Computed values

Compound, Space group, System, Functional, Remark, Substitutional energy [eV]
ordered Sn₀.₂₅Ge₀.₃₇₅Si₀.₃₇₅, #156, "In incorporated on the Ge sublattice (site 3 of 3), 1 in 12", DFT-LDA, doubtful: it includes the strain energy of another functional's geometry, 0.70
GaP, R3m, "Sn substituting for Ga, under +1.6% of biaxial strain in the (111) plane, 1 in 16", PET-OMAD-S (machine-learned potential), -, 0.63
Hg₃Cd₃Se₂Te₄, #1, "Cl incorporated on the Se sublattice (site 1 of 2), 1 in 4", DFT (PBEsol), -, 0.14
fluorite-type lutetium dihydride, #225, "Ta incorporated on the Lu sublattice, 1 in 8", r2SCAN meta-GGA, -, 2.11
NiPdPt₂Si₄, #6, "Cu incorporated on the Ni sublattice, 1 in 4", r2SCAN meta-GGA, doubtful: it includes the strain energy of another functional's geometry, 1.18
Zn₃Mg₄O₇, #12, "F incorporated on the O sublattice (site 4 of 4), 1 in 21", SevenNet-0 (machine-learned potential), -, 0.87
Sn₄Cu₃Au, #10, "Bi incorporated on the Sn sublattice (next to 2 Au and 4 Cu), 1 in 16", PET-MAD-S 1.6 (machine-learned potential), -, 0.27
In3Ga3Al2As8, P3m1, "Pb substituting for Ga (site 2 of 3), 1 in 9", DFT (PBEsol), doubtful: it includes the strain energy of another functional's geometry, 1.11
Ni, Fm-3m, "Au substituting for Ni, 1 in 27", DFT-LDA, -, 0.69
WNbS₃Se, #156, "Mo incorporated on the Nb sublattice, 1 in 4", PBE+D3(BJ), -, 0.36
PbTiO₃ (PTO), #25, "P incorporated on the O sublattice (site 1 of 3), under +0.75% of biaxial strain in the (100) plane, 1 in 18", DFT (PBE), doubtful: it includes the strain energy of another functional's geometry, 5.89
PtBaP, #198, "Sr incorporated on the Ba sublattice, 1 in 8", DFT-LDA, doubtful: it includes the strain energy of another functional's geometry, 0.07
PbF₂ (lead(II) fluoride), #225, "Ag incorporated on the Pb sublattice, 1 in 8", DFT (PBE), -, 4.45
Ru₂WNb₂Ta, #99, "vanadium incorporated on the Ta sublattice, 1 in 4", PET-OMAD-S (machine-learned potential), -, 0.33
CaMgF4, P4/mmm, "Bi substituting for Ca, 1 in 4", PET-OMat-S (machine-learned potential), -, 7.42
Sc₄YN₅, #166, "O incorporated on the N sublattice (site 2 of 3), 1 in 15", DFT (PBEsol), doubtful, -3.13